Computed values

| crystal | space group | system | method | remark | result |
|---|---|---|---|---|---|
| TaN | P-6m2, #187 | W_Ta center | PBEsol on r2SCAN geometries | not checked against measurements | solution energy (against bulk W and bulk Ta) 1.56 eV |
| β-Si3N4(0001) surface terminated with 6.0 NH2 and 6.0 NH per nm² | - | band of the scissor of NH2 bonded to Mo (one mode per cell) at the reacting site after the step N-MoF5* + NH3 → N-MoF4(NH2)* + HF (earlier: MoF6 binds at N-H and loses F as HF; one surface proton had also moved), 1.5 nm² cell | rev-vdW-DF2 | such values missed their lab check in r2SCAN+rVV10; the product may have lower forms | harmonic wavenumber 1479 cm-1 |
| ZnGaInO4 | P2/m, #10 | Rh_Ga center, with its cations ordered, net spin 2 μB at charge 0 and 1 μB at charge -1 | hybrid DFT (HSE06) | - | mass-weighted displacement ΔQ between the charge states (0/-1) 3.70 amu^½ Å; largest displacement of an atom between the charge states (0/-1) 0.23 Å |
| an O vacancy in amorphous In-Ga-Zn oxide (In:Ga:Zn = 5:1:6) | - | Fermi level at the conduction band minimum, against ½O2 | hybrid DFT (HSE06) | a learned potential made the glass; not checked against measurements; some of its traps are shallow in r2SCAN, and may ionise in a larger cell | standard deviation over sites of the formation energy (charge 0) 0.42 eV |
| Y-substituted polar orthorhombic ZrO2 with Y on 6.25% of cation sites and 1.56% of the O sites vacant to compensate it | - | (111) film at +1% biaxial strain, one quasi-random Zr30Y2O63 cell, uniform polarization reversal with the polar and spacer layers swapping roles | r2SCAN+rVV10 | - | volume per cation site (at the transition state) 34.49 Å³; calculated band gap (at the transition state) 4.01 eV |
| gas-phase reaction MoF6 + C6H5OH → Mo(OC6H5)F5 + HF | - | second reactant: a molecular model of a phenolic hydroxyl; surface modeled: an oxidised carbon mask, or a resist | transition-state theory with Eckart tunneling on PBE0-D3(BJ)//ωB97X-D3(BJ) | not checked against measurements | log10 of the rate constant in cm³ molecule⁻¹ s⁻¹ (100 °C, high-pressure limit) -22.8; log10 of the rate constant in cm³ molecule⁻¹ s⁻¹ (200 °C, high-pressure limit) -21.3; log10 of the rate constant in cm³ molecule⁻¹ s⁻¹ (300 °C, high-pressure limit) -20.2; log10 of the rate constant in cm³ molecule⁻¹ s⁻¹ (400 °C, high-pressure limit) -19.5 |
| H2 adsorbate on a fluorinated m-ZrO2(-111) slab, 18.0 F atoms/nm² | - | coverage 0.75 per nm², intact | r2SCAN+rVV10 | the surface is metastable, as it has a lower form | shortest nonbonded distance from adsorbate H to surface Zr 3.10 Å; largest change in H-H bond length on adsorption 0.005 Å |
| OH-terminated α-cristobalite SiO2(101) (4.9 single silanols/nm²) | - | etch step (*NH)3SiF + HF(g) + H2O(g) → (*NH)2SiF2 + *NH2 + H2O(g) (HF breaking the Si-N back bond, with H2O as the proton's relay; NH in place of three of the site's O neighbours), 1.63 nm² cell | HSE06-D3(BJ)//r2SCAN+rVV10 | not checked against measurements | co-adsorption energy of both molecules before reaction (negative if bound) -1.23 eV; reaction energy (from the separated reactants to the separated products, at the best site found) -0.58 eV; reaction energy (from the separated reactants to the adsorbed products, before desorption) -1.02 eV |
| the reaction Ni(Me-amd)* + H* → Ni* + HMe-amd* on Ni(111) | - | HMe-amd: N,N'-dimethylacetamidine, Me-amd: N,N'-dimethylacetamidinate | optB88-vdW//rev-vdW-DF2 | this method puts whole depositions too far uphill | reaction energy (each species adsorbed separately) 0.50 eV |
| Sc-for-Al and O-for-N co-substitution pair at the (21-30) 180° domain wall of wurtzite-structure AlN | - | an IDB* with a kink every 2½ cells, whose step moves those kinks, charge +1, defect at (0.333, 0.667, 0) and (-0.333, 0.333, 0) of the non-polar parent's cell, one defect per 82 Å² of wall | r2SCAN on r2SCAN+rVV10 geometries | not checked against measurements; uncorrected for its images' field, which can attract the wall | binding energy to the wall (positive if they attract) 0.176 eV; size of its energy difference between the two domains 0.000 eV |
| TiN(111) with a full O layer on the sites of the next N layer and one third of the O terminated by H, versus amorphous HfO2 (6.7 OH/nm²) | - | initial uptake of tetrakis(dimethylamido)hafnium after the inhibitor acetylacetone (enol) (100 Pa; a layer with a one-molecule gap in each cell wherever it stays), precursor at 10 Pa | transition-state theory on optB88-vdW//r2SCAN+rVV10 (no better than guessing on published processes) | r2SCAN+rVV10 missed its lab check on sticking probabilities; first steps on ideal surfaces, not a film's selectivity; one patch of a glass that a learned potential made; the limits are for a further step that takes 1 s or no time; this approach missed its lab check on selectivity; uptake on HfO2 is rough; uptake on oxidised TiN is rough | lower limit of log10 of the uptake rate on oxidised TiN over that on HfO2 (150 °C) 4.8; lower limit of log10 of the uptake rate on oxidised TiN over that on HfO2 (250 °C) 5.9; lower limit of log10 of the uptake rate on oxidised TiN over that on HfO2 (350 °C) 6.6; upper limit of log10 of the uptake rate on oxidised TiN over that on HfO2 (150 °C) 15.5; upper limit of log10 of the uptake rate on oxidised TiN over that on HfO2 (250 °C) 14.5; upper limit of log10 of the uptake rate on oxidised TiN over that on HfO2 (350 °C) 13.8 |
| inward diffusive transport of oxygen at the aluminum termination of θ-CuAl2(001) | - | the most weakly bound atom of an adsorbed layer of 9.6 O atoms/nm² (7 per cell), with the others left on the surface, from its most stable site on the surface to that up to 2.15 Å deep | r2SCAN+rVV10 on rescaled rev-vdW-DF2 geometries | not checked against measurements; the layer reconstructs the surface, and other reconstructions may be lower; a whole plane shifted sideways, so it may depend on the slab's size | overall barrier (without zero-point energy) 0.73 eV |